Computed values

## rock-salt TaC in Fm-3m
DFT-LDA results
density of states within about 0.2 eV of the Fermi level: 0.317 states/eV per atom
mean Fermi velocity: 9.514 10⁵ m/s

## AgCu2Al in P3m1, No. 156, in the AgCu2Sn lattice
PBE+D3(BJ) results
remark: doubtful
density of states within about 0.4 eV of the Fermi level: 0.279 states/eV per atom

## InGaPSb in R3m, -0.75% biaxial strain in the (0001) plane
DFT (PBEsol) results
volume: 26.6 Å³/atom

## HfNbO4 in I41/amd, No. 141
revPBE results
remark: doubtful: the average over energy may be far from the value at the Fermi level itself, and can even change the other way
density of states within about 0.4 eV of the Fermi level: 0.625 states/eV per atom